Simulation summary

crystal	system	method	remark	result
Pm-3m LaPb3(110) on P6/mmm SrAg5(0001)	-	r²SCAN+rVV10	-	interfacial work of separation 1.53 J/m2; d_min (film–substrate) 2.84 angstrom; work function difference (LaPb₃ minus SrAg₅) -0.40 eV
Zr5Si3 on GaN(0001)	-	r²SCAN with HSE06 band edges	this method failed its lab check	n-type Schottky barrier 0.21 eV; p-type Schottky barrier 2.95 eV
F-43m AlP(110) on P-3m1 SrMg2As2(0001)	-	r²SCAN+rVV10 with HSE06 band edges	-	Ev(AlP) - Ev(SrMg₂As₂) -0.51 eV; Ec(AlP) - Ec(SrMg₂As₂) -0.11 eV
VGe₂/AlN(0001) contact	-	r2SCAN	-	interfacial energy 2.26 J/m2
film of tetragonal CdSiAs₂(101) on tetragonal AgInS₂(101), lattice match 2	-	r²SCAN+rVV10	this method missed its lab check	Ev(CdSiAs₂) - Ev(AgInS₂) 0.10 eV; Ec(CdSiAs₂) - Ec(AgInS₂) 0.42 eV
Pt₃Te₄/AlN(0001) contact	-	r2SCAN	-	interfacial energy 1.86 J/m2
Sc in place of Al or Ga at the interface of Al0.25Ga0.75N on GaN(0001)	2.85×10¹⁴ per cm²	HSE06	-	relative energy (Ga site in bulk-like GaN vs. main interface site) 0.03 eV; relative energy when substituting for Ga in the first GaN atomic layer (main interface site = 0) 0.03 eV; substitutional impurity energy on the gallium site in the second atomic plane of Al₀.₂₅Ga₀.₇₅N, referenced to the principal interface site 0.00 eV; relative energy (Ga site in bulk-like Al₀.₂₅Ga₀.₇₅N vs. main interface site) -0.03 eV
α2-Ti₃Al(0001) with a hexagonal SrAg₅(0001) overlayer	-	r²SCAN+rVV10	-	interfacial work of separation 2.80 J/m2; d_min (film–substrate) 2.76 angstrom; work function difference (SrAg₅ minus Ti₃Al) -0.20 eV
orthorhombic Sb₂S₃(100) with an orthorhombic ScGe₂(010) overlayer	-	r²SCAN+rVV10	-	d_min (film–substrate) 2.63 angstrom; dipole potential step across the interface -1.37 eV
Pm-3m NbO(110) on C2/c Cu6Sn5(100)	-	r²SCAN+rVV10	-	interfacial work of separation 2.08 J/m2; d_min (film–substrate) 2.18 angstrom; work function difference (NbO minus Cu₆Sn₅) -2.02 eV
CoSi₂/CdTe(001) contact	-	r²SCAN with HSE06 band edges	this method failed a lab check: a barrier's change between two contacts on one III–V crystal; this method failed a lab check: a barrier's change between two nitrides or other such compounds on Si or Ge	n-type Schottky barrier 0.68 eV; p-type Schottky barrier 0.56 eV
P63/mmc RhTe(10-11) on C2/c LuNbO4(010)	-	r²SCAN+rVV10	-	d_min (film–substrate) 2.14 angstrom; dipole potential step across the interface 0.04 eV
interface between crystalline Al₃Re and a-ZrO₂	-	r²SCAN with HSE06 band edges	a learned potential made the glass; doubtful	p-type Schottky barrier 4.04 eV
LaRh₃/AlGaN₂(0001) contact	-	r²SCAN with HSE06 band edges	this method failed its lab check	n-type Schottky barrier 1.62 eV; p-type Schottky barrier 2.56 eV
film of orthorhombic MoO₃(100) on tetragonal MgSiAs₂(001)	-	r²SCAN+rVV10 with HSE06 band edges	-	Ev(MoO₃) - Ev(MgSiAs₂) -1.61 eV; Ec(MoO₃) - Ec(MgSiAs₂) -0.17 eV
Pt_Ni at the B-type NiSi₂(111)/Si(111) interface	1.95×10¹⁴ per cm²	HSE06	an idealized interface; the same calculation in r2SCAN failed its lab check	segregation energy from bulk NiSi₂ -0.12 eV; ΔΦBn (doped − undoped) -0.01 eV
cubic FeS₂(100) with a tetragonal HfO₂(100) overlayer	-	r²SCAN+rVV10	-	interfacial work of separation 0.55 J/m2; d_min (film–substrate) 2.76 angstrom; dipole potential step across the interface 0.47 eV
monolayer MoSi2N4 on Sb(01-12)	-	r²SCAN+rVV10 with HSE06 band edges	this method failed a lab check: a barrier's change between two contacts, against spectra	n-type Schottky barrier 0.485 eV; p-type Schottky barrier 1.892 eV
tetragonal TiAl₃(112)/tetragonal Ba₄As₂O(001) interface	-	r²SCAN+rVV10 with HSE06 band edges	this method failed a lab check: a barrier's change between two metals on one substrate	n-type Schottky barrier 0.11 eV; p-type Schottky barrier 1.02 eV
Fddd TiGe2(010) on Fm-3m NdN(100)	-	r²SCAN+rVV10	-	d_min (film–substrate) 1.89 angstrom; dipole potential step across the interface 2.03 eV
P63/mmc Ti2AlN(0001) on Pnma YF3(010)	-	r²SCAN+rVV10 with HSE06 band edges	this method failed a lab check: a barrier's change between two metals on one substrate	n-type Schottky barrier 2.87 eV; p-type Schottky barrier 7.44 eV
ZrN on diamond(110)	-	r²SCAN with HSE06 band edges	this method failed its lab check	n-type Schottky barrier 4.28 eV; p-type Schottky barrier 1.01 eV
Zn(0001) on LiTaO3(10−10) (lithium niobate structure)	-	r²SCAN+rVV10 with HSE06 band edges	-	n-type Schottky barrier 0.86 eV
a-Si₀.₅Sm₀.₅O₁.₂₇N₀.₃₂/Si₃Ge stack	-	r2SCAN	a learned potential made the glass; this method failed its lab check	insulator density 5.088 g/cm^3; electronic contribution to the insulator's dielectric constant 3.436
film of Sn(100) on MgF₂(101)	-	r²SCAN+rVV10 with HSE06 band edges	-	n-type Schottky barrier 3.34 eV
P4/mbm Ta3B2(100) on I4/mmm La2O2Te(101)	-	r²SCAN+rVV10	-	d_min (film–substrate) 1.96 angstrom; dipole potential step across the interface 2.00 eV
film of Ru(0001) on PdSi(011)	-	r²SCAN+rVV10	this method failed its lab check	interfacial work of separation 3.82 J/m2; effective work of adhesion min(W_sep, 2γ_metal) 3.82 J/m2; angle of contact 80 deg
LaSi on Si(001), with segregated Se	-	r2SCAN	-	interfacial energy 0.24 J/m2
LaAlₓLu₁₋ₓO₃ (x = 0.5)–KTaₓSb₁₋ₓO₃ (x = 0.5) heterointerface grown on GdScO₃(001)	-	a dielectric-dependent hybrid+SOC	-	Ev(LaAl₀.₅Lu₀.₅O₃) - Ev(KTa₀.₅Sb₀.₅O₃) 0.628 eV; calculated Eg(LaAl₀.₅Lu₀.₅O₃) 6.550 eV; calculated Eg(KTa₀.₅Sb₀.₅O₃) 5.156 eV
Cu₂As/GaAs(110) contact	-	r2SCAN	-	interfacial energy 0.57 J/m2
film of cubic ScN(100) on scheelite-type HfGeO₄(001)	-	r²SCAN+rVV10 with HSE06 band edges	-	Ev(ScN) - Ev(HfGeO₄) 3.97 eV; Ec(ScN) - Ec(HfGeO₄) -1.35 eV
film of Pb(001) on HfSiO₄(100)	-	r²SCAN+rVV10	this method failed a lab check: a work of adhesion's change between two substrates	interfacial work of separation 0.41 J/m2; effective work of adhesion min(W_sep, 2γ_metal) 0.41 J/m2; angle of contact 96 deg